At the r2SCAN+rVV10 level, a shorted capacitor of polar (Pca21) Hf0.5Zr0.5O2 (001) between Mo(110) electrodes (8 cation planes thick, ordered alloy, bcc Mo strained to fit the film, abrupt single-domain model, polarization counted from cubic fluorite, with 1/2 N added for each outermost cation at its top interface, polarized away from the top interface, at the interface that the polarization points toward) (remark: not checked against measurements) shows a distance from the film's outermost cations to the electrode's first plane of 2.57 Å, a buckling of the electrode's first plane of 0.34 Å, a Bader charge of the nearer half of the electrode of 0.26 e/nm², a mean Bader charge of the film's outermost O of -1.26 e and a greatest height of the film's O beyond its outermost cations of 1.10 Å.
At the r2SCAN+rVV10 level, a shorted capacitor of polar (Pca21) Hf0.5Zr0.5O2 (111) between Ru(0001) electrodes (10 cation planes thick, ordered alloy, hcp Ru strained to fit the film, abrupt single-domain model, polarization counted from cubic fluorite, at the interface that the polarization points toward) (remark: not checked against measurements) shows a distance from the film's outermost cations to the electrode's first plane of 2.80 Å, a buckling of the electrode's first plane of 0.16 Å, a Bader charge of the nearer half of the electrode of -0.73 e/nm², a mean Bader charge of the film's outermost O of -1.27 e and a greatest height of the film's O beyond its outermost cations of 0.79 Å.
At the r2SCAN+rVV10 level, a shorted capacitor of tetragonal (P4mm) PbTiO3 (001) between SrO-ended SrRuO3(001) electrodes (17 cation planes thick, ending in TiO2, cubic perovskite SrRuO3 strained to fit the film, abrupt single-domain model, with Hf in place of all the outermost cations at its top interface, polarized away from the top interface, at the interface that the polarization points toward) (remark: not checked against measurements) shows a distance from the film's outermost cations to the electrode's first plane of 1.94 Å, a buckling of the electrode's first plane of 0.26 Å, a Bader charge of the nearer half of the electrode of 0.03 e/nm², a mean Bader charge of the film's outermost O of -1.29 e and a greatest height of the film's O beyond its outermost cations of -0.18 Å.
According to r2SCAN+rVV10, an MFM capacitor at 0 V (ferroelectric: tetragonal P4mm BaTiO$_{3}$ (001), both electrodes: Pt (001)) (17 cation planes thick, ending in TiO2, at -3% biaxial strain, fcc Pt strained to fit the film, abrupt single-domain model, at the interface that the polarization points away from) (remark: not checked against measurements) has a distance from the film's outermost cations to the electrode's first plane of 2.25 Å, a buckling of the electrode's first plane of 0.00 Å, a Bader charge of the nearer half of the electrode of 0.81 e/nm², a mean Bader charge of the film's outermost O of -1.14 e and a greatest height of the film's O beyond its outermost cations of 0.12 Å.
According to r2SCAN+rVV10, an MFM capacitor at V = 0 (film: Pca21 Hf$_{0.5}$Zr$_{0.5}$O$_{2}$ (001), both electrodes: TiN (111) with Ti termination) (8 cation planes thick, ordered alloy, rock-salt TiN strained to fit the film, abrupt single-domain model, polarization counted from cubic fluorite, with 1 O added for each outermost cation at its top interface, polarized away from the top interface, at the interface that the polarization points away from) (remark: not checked against measurements; the film became distorted at an interface) has a distance from the film's outermost cations to the electrode's first plane of 2.90 Å, a buckling of the electrode's first plane of 0.18 Å, a Bader charge of the nearer half of the electrode of 11.48 e/nm², a mean Bader charge of the film's outermost O of -1.31 e and a greatest height of the film's O beyond its outermost cations of 1.83 Å.